DFT results

Q: What does Boltzmann equation in r2SCAN+rVV10 give for trigonal GeSbTe3 (No. 162)?
A: The wave-like tunneling fraction of the lattice thermal conductivity at 300 K from the Boltzmann transport equation with r2SCAN is 6.62 %, the max-to-min anisotropy ratio of the phonon thermal conductivity at 300 K from r²SCAN BTE calculations is 2.53, the minimum principal component of κph(300 K) from the BTE at the r²SCAN level is 0.86 W/m-K, the mean fractional phonon linewidth at T = 300 K from r²SCAN Boltzmann transport calculations is 2.29 % and the average κL at 300 K (BTE, r2SCAN) is 1.73 W/m-K.

Task: estimate the DFT (r2SCAN) result for tetragonal Mo2Fe2LaSr3O12 (No. 81).
Answer: largest local moment 3.70 μ_B, saturation magnetisation μ_0M_s 0.33 T, Fermi-level spin polarization magnitude 100 % and energy advantage of parallel spin alignment over the best alternative arrangement 14 meV per magnetic atom